Computed values

| Crystal | Symmetry | Case | Functional | Result |
|---|---|---|---|---|
| Ag2ClF2 | Fddd, no. 70 | Se dopant on a Cl site (Se_Cl), on 1 of 6 sublattice sites | r²SCAN | density of states within about 0.4 eV of the Fermi level 0.506 states/eV per atom |
| Cu2I3Rb(001) | Pnma, no. 62 | t_film = 16.6 Å | HSE12s | ionization potential 6.3 eV |
| B3Ga4P7 | Cm, no. 8 | neutral vacant P site (Va_P) (site 5 of 7), 42-atom simulation cell | HSE | calculated widest gap near the Fermi level 0.486 eV; calculated gap between filled and empty levels 0.486 eV; net spin moment of the cell 1 μB; largest spin moment on one atom 0.325 μB |
| BaBi3Pt | Pmn2_1, no. 31 | - | r²SCAN | density of states within about 0.2 eV of the Fermi level 0.458 states/eV per atom |